Computed values

When rutile TiO₂ with 2 Ti replaced by Al and 1 oxygen vacancy in a supercell of 8 formula units (most energetically favorable configuration examined, (101) film epitaxially constrained to the SnO₂ lattice, symmetry P1) is calculated with PBEsol (remark: not checked against measurements; the film keeps a shear from its dopants' order), the strain applied to the film plane via the basal-plane lattice parameter (tension positive) is 4.86 % and the in-plane misfit strain from the c lattice constant (tensile positive) is 8.95 %.

When rutile TiO₂ with 2 Ti replaced by Al and 1 oxygen vacancy in a supercell of 8 formula units (most stable configuration found, (110)-oriented film coherently strained on IrO₂, Cm symmetry) is calculated with r2SCAN+rVV10 (remark: not checked against measurements; the film keeps a shear from its dopants' order), the strain applied to the film plane via the basal-plane lattice parameter (tension positive) is -1.32 % and the in-plane misfit strain from the c lattice constant (tensile positive) is 7.01 %.